First-principles data

r²SCAN gives the (11-20) surface of MgZn3SSe3 in P3m1 (7.9 Å film) an ionisation energy of 6.28 eV.